Computed values

Calculations on La3OsO8 (space group P-1) with r2SCAN yield a net spin moment of 0.0 μ_B/atom. With r²SCAN + SOC, we obtain for LiNbIrIn (space group F-43m) a magnitude of the valence-band spin splitting of 84 meV, a CB spin splitting of 0.00 meV and a spin-splitting parameter α of the conduction band of 0.06 eV Å. With r2SCAN, we obtain for Hf4Fe4Ge7 (space group I4/mmm) a calculated E_g (with SOC) of 0.00 eV. Calculations on RbNaFe2Cl8 (space group C2/m) with r²SCAN+U+rVV10 yield a NN Fe–Cl separation of 2.19 Å, a NN Na–Cl separation of 2.72 Å and a NN Rb–Cl separation of 3.28 Å. Calculations on K6U2Mo4O21 (space group P-1) with r2SCAN yield an electron occupation of the 4d subshell per molybdenum atom of 3.4, an occupied Mo 4d band centre relative to the VBM of -3.75 eV, an electron occupation of the 2p subshell per oxygen atom of 4.7 and an occupied O 2p band centre relative to the VBM of -2.07 eV. Calculations on ScNi2Ag (space group P4/mmm) with r2SCAN yield a ħω_p (intraband, unscreened) of 2.82 eV, a lowest bare plasma energy over all polarisations of 2.20 eV, an energy of the lowest-lying plasmon of 11.72 eV, a Q_LSP (−ε′/ε″) at 633 nm of 0.06, a percentage of solar radiation absorbed by an opaque slab of 38 % and a VLT (10 nm film) of 15 %. With r2SCAN, we obtain for Ra2CmRuO6 (space group Fm-3m) an electron effective mass m* of 0.45 m₀. Calculations on copper silver selenide (AgCuSe) (space group Cm) with r²SCAN+rVV10 yield a hole effective mass along b of 0.24 m₀, an effective hole mass along a direction tilted 10° from the c axis of 1.2 m₀ and a hole effective mass at 10° from the normal to the bc plane of 13 m₀. Calculations on Ba2AlCr2F11 (space group P32) with r²SCAN+U shifted to the HSE06 gap yield a long-wavelength refractive index of 1.51, an electronic contribution to the dielectric constant of 2.27, a n at 589 nm of 1.51, a long-wavelength refractive-index anisotropy of 0.003, a Δn at 589 nm of 0.003 and an Abbe number of 86. Calculations on C10H6O4 (space group Fdd2) with r²SCAN+rVV10 yield an average QTAIM charge of C of 0.38 e, an average QTAIM charge of H of 0.14 e and an average QTAIM charge of O of -1.16 e. Calculations on C15H20N2O2 (space group C2) with r²SCAN+rVV10 yield an electron occupation of the 2p subshell per carbon atom of 2.8, an occupied C 2p band centre relative to the VBM of -4.72 eV, an electron occupation of the 1s subshell per hydrogen atom of 0.6, an occupied H 1s band centre relative to the VBM of -5.38 eV, an electron occupation of the 2p subshell per oxygen atom of 4.9 and an occupied O 2p band centre relative to the VBM of -3.73 eV. Calculations on TaPt9Al2 (space group P4/mmm) with r2SCAN yield an ε″ (interband, 3 eV) of 22 and an ε″ (interband, 5 eV) of 7.5. With r2SCAN, we obtain for BaCa3Rh (space group P63/mmc) a net spin moment of 0.1 μ_B/atom. Calculations on Bi14MoO24 (space group I4/m) with r2SCAN yield a mean Bi Bader volume of 19.5 Å3, a mean Mo Bader volume of 14.5 Å3 and a mean O Bader volume of 14.6 Å3. Calculations on Cd4TeS3 (space group R3m) with GW (G0W0 from HSE06) yield a calculated smallest direct band-gap energy E_g,dir of 1.17 eV, a quasi-particle pole strength at the valence band top of 0.78 and a Z_CBM of 0.80. Calculations on BaCuHg2F8 (space group P-1) with r2SCAN yield an electron effective mass m* of 0.58 m₀. With r2SCAN, we obtain for CaZrPd2 (space group P4/mmm) an average QTAIM charge of Ca of 1.34 e, an average QTAIM charge of Zr of 1.66 e and an average QTAIM charge of Pd of -1.50 e. With r2SCAN, we obtain for Ti3SiN (space group Cmcm) an ε″ (interband, 3 eV) of 14 and an ε″ (interband, 5 eV) of 9.3. With r2SCAN, we obtain for MgAu3 (space group P63/mmc) an ε″ (interband, 3 eV) of 7.0 and an ε″ (interband, 5 eV) of 4.2. Calculations on FeCoIrAl (space group F-43m) with r2SCAN yield an ε″ (interband, 0.5 eV) of 26, an ε″ (interband, 0.75 eV) of 13, an ε″ (interband, 1 eV) of 11, an ε″ (interband, 1.25 eV) of 5.1, an ε″ (interband, 1.5 eV) of 8.5 and an ε″ (interband, 2 eV) of 25. Calculations on Zn4MnS5 (space group P3m1) with r2SCAN yield an electron occupation of the 3d subshell per zinc atom of 10, an occupied Zn 3d band centre relative to the VBM of -6.70 eV, an electron occupation of the 3d subshell per manganese atom of 5.3, an occupied Mn 3d band centre relative to the VBM of -2.57 eV, an electron occupation of the 3p subshell per sulfur atom of 5.2 and an occupied S 3p band centre relative to the VBM of -3.16 eV. Calculations on Ca4Pd2Au3 (space group P-3m1) with r2SCAN yield a shortest Au–Au distance of 2.82 Å, a NN Pd–Au separation of 2.86 Å, a NN Ca–Pd separation of 2.95 Å and a NN Ca–Au separation of 3.02 Å. Calculations on Ba2CuMn(P2O7)2 (space group P1) with r²SCAN+U yield an elastic modulus c45 of 4.9 GPa, an elastic modulus c46 of 1.9 GPa and an elastic modulus c56 of -3.7 GPa. With r2SCAN, we obtain for clinoenstatite-type magnesium metagermanate a bulk modulus divided by modulus of rigidity of 1.72, a longitudinal elastic wave velocity (v_l) of 7.15 km s⁻¹, a shear-wave speed c_s of 4.09 km s⁻¹, a mean sound velocity v_m of 4.55 km s⁻¹, a Debye temperature of 611 K and a glass limit of κ_lat of 1.7 W m-1 K-1. As measured, MgGeO3 (ilmenite structure, R-3) has a longitudinal speed of sound of 7.97 km/s (polycrystal) and a transverse speed of sound of 4.21 km/s (polycrystal).